Computed values

Compound, Space group, Theory, Volume per atom [A^3/atom]
TiW5Ge2, Pmma, DFT (r2SCAN), 15.6
LuNi, #63, DFT (r2SCAN), 18.4